Computed values

According to r2SCAN+rVV10, PdTeI (P42/mmc) has an elastic constant C11 of 55.2 GPa, an elastic constant C12 of 17.3 GPa, an elastic constant C13 of 14.2 GPa, an elastic constant C33 of 88.7 GPa, an elastic constant C44 of 13.1 GPa and an elastic constant C66 of 16.4 GPa.
According to r²SCAN, Zr4Co3Cu intermetallic (Pmm2) (remark: elastically unstable) has an elastic constant C11 of 173 GPa, an elastic constant C12 of 84.5 GPa, an elastic constant C13 of 98.5 GPa, an elastic constant C22 of 181 GPa, an elastic constant C23 of 123 GPa and an elastic constant C33 of 190 GPa.